{"compound": "Hg2OBr2", "space_group": "P-1", "method": "HSE06", "calculated energy gap [eV]": 3.27}
{"compound": "Hf3TaN2", "space_group": "Cmcm", "method": "r2SCAN", "mean atomic volume [Å3/atom]": 14.8}
{"compound": "Rb4SrI6", "space_group": "R-3c", "method": "HSE06", "calculated direct band gap [eV]": 4.74}
{"compound": "Fe3Pt7", "space_group": "P4/mmm", "method": "r2SCAN", "elastic shear modulus [GPa]": 93, "E [GPa]": 247}